{"formula": "gadolinium orthoniobate", "sg": "P2/c, No. 13", "xc": "r²SCAN", "magnetic moment [μB/atom]": 0.00}
{"formula": "zirconium nitride iodide", "sg": "R-3m, No. 166", "case": "temp. 600 K", "xc": "r2SCAN+rVV10", "lattice thermal conductivity within one 100 nm grain (a) [W/(m K)]": 5.4, "lattice thermal conductivity within one 100 nm grain (b) [W/(m K)]": 5.4, "lattice thermal conductivity within one 100 nm grain (c) [W/(m K)]": 0.39}
{"formula": "MoMnSr2O6", "sg": "I4/m, No. 87", "xc": "r2SCAN+U", "highest phonon frequency [cm-1]": 783, "mean phonon frequency [cm-1]": 310, "Debye temperature of the mean phonon frequency [K]": 595, "widest phonon gap [cm-1]": 0, "zero point energy [meV/atom]": 57.6, "isochoric specific heat at 298 K [J/(g K)]": 0.478}
{"formula": "BiMgSr2Sb", "sg": "Cmc21, No. 36", "xc": "r2SCAN+rVV10 and r2SCAN", "remark": "signs depend on the cell's orientation", "piezoelectric strain coefficient (d15) [pC/N]": -0.3, "piezoelectric strain coefficient (d24) [pC/N]": -14.4, "piezoelectric strain coefficient (d31) [pC/N]": -0.4, "piezoelectric strain coefficient (d32) [pC/N]": -15.0, "piezoelectric strain coefficient (d33) [pC/N]": 20.9}
{"formula": "SnZnLi2S4", "sg": "Pc, No. 7", "xc": "r²SCAN", "elastic constant (C44) [GPa]": 21.1, "elastic constant (C55) [GPa]": 19.4, "elastic constant (C66) [GPa]": 16.3, "elastic constant (C15) [GPa]": -0.2, "elastic constant (C25) [GPa]": -0.1, "elastic constant (C35) [GPa]": 0.4}
{"formula": "RuYb2H6", "sg": "Fm-3m, No. 225", "xc": "r²SCAN", "formation energy [eV/atom]": -0.69}
{"formula": "magnesium chromate(VI)", "sg": "C2/m, No. 12", "xc": "r²SCAN", "nearest neighbours (Cr–O) [Å]": 1.61, "nearest neighbours (Mg–O) [Å]": 2.02}
{"formula": "1T-SnSe2", "sg": "P-3m1", "xc": "r2SCAN+rVV10", "mean phonon frequency (Sn) [cm-1]": 129, "mean phonon frequency (Se) [cm-1]": 143}